DFT results

According to DD-r2SCANH with spin-orbit coupling, ordered In₀.₅Ga₀.₅S [Pmn2₁] has a bandgap difference (lowest direct − fundamental, DD-r2SCANH) of 0.03 eV. At the DD-r2SCANH with spin-orbit coupling level, K2Zn3H8 [Pc] shows a bandgap difference (lowest direct − fundamental, DD-r2SCANH) of 0.23 eV. At the DD-r2SCANH with spin-orbit coupling level, IrSiTe [Fdd2] shows a bandgap difference (lowest direct − fundamental, DD-r2SCANH) of 0.33 eV. According to DD-r2SCANH with spin-orbit coupling, MgGaBr3 [Pnma] has a bandgap difference (lowest direct − fundamental, DD-r2SCANH) of 0.54 eV. According to DD-r2SCANH with spin-orbit coupling, CuInHfS₄ [Imma] has a bandgap difference (lowest direct − fundamental, DD-r2SCANH) of 0.00 eV. According to DD-r2SCANH with spin-orbit coupling, Na₃Ba₂Th₃F₁₈ [Cm] has a bandgap difference (lowest direct − fundamental, DD-r2SCANH) of 0.00 eV. According to DD-r2SCANH with spin-orbit coupling, AgCu₂VTe₄ [P4̄2m] has a bandgap difference (lowest direct − fundamental, DD-r2SCANH) of 0.25 eV. According to DD-r2SCANH with spin-orbit coupling, KCu₃S₂ [P3̄m1] has a bandgap difference (lowest direct − fundamental, DD-r2SCANH) of 0.28 eV. At the DD-r2SCANH with spin-orbit coupling level, Be2PoTe [Pna21] shows a bandgap difference (lowest direct − fundamental, DD-r2SCANH) of 0.03 eV. At the DD-r2SCANH with spin-orbit coupling level, LuAlO₃ perovskite shows a bandgap difference (lowest direct − fundamental, DD-r2SCANH) of 0.00 eV. At the DD-r2SCANH with spin-orbit coupling level, Li₃InV₂O₈ [R3] shows a bandgap difference (lowest direct − fundamental, DD-r2SCANH) of 0.07 eV. According to DD-r2SCANH with spin-orbit coupling, TlInS2-II [R-3m] has a bandgap difference (lowest direct − fundamental, DD-r2SCANH) of 0.75 eV. According to DD-r2SCANH with spin-orbit coupling, Ba₂Ca₃Si₂N₆ [C2/m] has a bandgap difference (lowest direct − fundamental, DD-r2SCANH) of 0.29 eV. At the DD-r2SCANH with spin-orbit coupling level, Li3Ag4CuCd4In8S20 [I-4] shows a bandgap difference (lowest direct − fundamental, DD-r2SCANH) of 0.00 eV. At the DD-r2SCANH with spin-orbit coupling level, LaTaO₄ [I4₁/a] shows a bandgap difference (lowest direct − fundamental, DD-r2SCANH) of 0.14 eV. According to DD-r2SCANH with spin-orbit coupling, Na5InO4 [Pmmn] has a bandgap difference (lowest direct − fundamental, DD-r2SCANH) of 0.00 eV.